DFT results

| Formula | Case | Functional | Lattice constant a [Å] | Mean distance to the nearest neighbour [Å] | Height between the outermost atoms [Å] |
|---|---|---|---|---|---|
| SnO | 2D slab | DFT-PBEsol | 3.779 | 2.226 | 2.352 |